DFT results

When ordered Ga0.75Al0.25N (space group No. 12) (constrained to the Sc3AlN4 lattice) is calculated with DFT (r2SCAN), the mh* (harmonic average over directions) is 0.817 m₀.

We ran DFT (r2SCAN) on Y4Ti3SnO14 (space group R-3m) (+1.5% shear strain between [1-100] and [11-20]) (remark: doubtful) and found that its mh* (harmonic average over directions) is 1.152 m₀.

When wurtzite beryllium selenide is calculated with revPBE+D3(BJ), the mh* (harmonic average over directions) is 0.435 m₀.

When InF3 (space group Pm-3m) is calculated with DFT (LDA) (remark: doubtful), the mh* (harmonic average over directions) is 2.951 m₀.